DFT results

| compound | space group | system | method | calculated direct gap E_g,dir [eV] | experiment |
|---|---|---|---|---|---|
| MgZrN2 | I41/amd | (101) surface, 12.0 Å film | PBEsol | 1.196 | - |
| Na3Sr3Sb2Bi | P-62m | (10-10) surface, 21.3 Å film | HSE06 | 0.868 | - |
| (10-10)-oriented BaCuO2 surface | P3_121, no. 152 | 6.5-Å-thick slab | HSE06 | 1.429 | - |
| ordered Ga0.6Al0.4Sb | C2, no. 5 | - | HSE06 | 1.427 | Ga0.6Al0.4Sb (alloy, F-43m): band gap 1.16 eV (300 K, cast ingot, p-type 8.6e17 to 2.8e18 cm-3, optical) |
| (100)-oriented In2AlN3 surface | I-4m2, no. 119 | 8.4-Å-thick slab | HSE12 | 1.892 | - |
| (010)-oriented ordered GaP0.2As0.6Sb0.2 surface | Imm2, no. 44 | 6.1-Å-thick slab | r2SCAN | 0.661 | - |
| AgCd2AlS4 | I-42m | (100) surface, 14.3 Å film | HSE03 | 2.116 | - |
| RbVCl6 | C2/m, no. 12 | - | HSE06 | 1.949 | - |